{"formula": "vacant oxygen site near the boundary between the HfO2 overlayer and gallium-terminated GaAs(001)", "case": "1.1 Å into the amorphous HfO2 from interface 2, the lower cation-terminated (001) face of GaAs against HfO2, at a site bonded to 1 Ga + 2 Hf", "xc": "TASK", "remark": "one site in one model; shallow levels aren't counted; includes a wider rearrangement of the stack; the defect moves or rebonds away from this site; a lower structure may be missing", "equilibrium defect charge state across the full band gap of GaAs [e]": 2}
{"formula": "vacant oxygen site near the boundary between the Al2O3 overlayer and arsenic-terminated GaAs(001)", "case": "2.5 Å inside the amorphous Al2O3 layer from interface 1, the top As-terminated (001) GaAs face, 3 Al neighbours bonded", "xc": "HISS", "remark": "one site in one model; shallow levels aren't counted", "equilibrium defect charge state across the full band gap of GaAs [e]": 0.00}